An O atom (bonded to 1 In, 2 Ga and 1 Zn at 1.84 to 2.39 Å) in amorphous InGaZnO$_4$ cooled from the melt at 3 K/ps (defect-free, quenched sample 1) was studied in LAK on r2SCAN geometries (remark: such values missed their lab check; a learned potential made the glass), where its ¹⁷O quadrupole coupling C_Q (eQV_zz/h) equals 3.08 MHz.
An O atom (neighbours Zn at 1.88 Å (which has 4 O), Zn at 2.02 Å (5 O), Zn at 2.06 Å (4 O), In at 2.32 Å (4 O); 3.4 Å from the defect) at an O vacancy (charge 0; the missing O was bonded to 1 In and 3 Zn; nearest metals Zn at 1.7 Å, In at 1.9 Å, Zn at 1.9 Å, Zn at 2.2 Å and Zn at 3.0 Å) in amorphous In-Zn oxide (In:Zn = 1:3) was studied in LAK on r2SCAN geometries (remark: such values missed their lab check; a learned potential made the glass; it may ionize in a larger cell), where its ¹⁷O quadrupole coupling C_Q (eQV_zz/h) equals -2.71 MHz and its electric field gradient asymmetry parameter equals 0.47.